When the (01-15) surface of rhombohedral (SF3)(BF4) (R3m) is calculated with r²SCAN+rVV10, the surface energy is 0.2 J/m².
We ran r²SCAN+U on a cubic GeV2O4(110) slab (Fd-3m) and found that its surface energy is 1.0 J/m².